Computed values

Compound & Case & Theory & Isotropic ¹³C hyperfine coupling a [MHz] & Axial ¹³C hyperfine coupling b (A∥ = a + 2b) [MHz] & Net spin on the atom (in its Voronoi cell) [electrons] \\
\hline
4H-SiC & V_C-V_Si, 4H polytype, charge -3, spin 1/2, on the hexagonal site of C and the quasi-cubic site of Si, about Cs symmetry, nucleus: C with 4 Si at 1.87 to 1.91 Å, 1.87 Å from the atom with the most spin & PBEsol on HSE06 geometries & 4.10 & 2.97 & 0.031 \\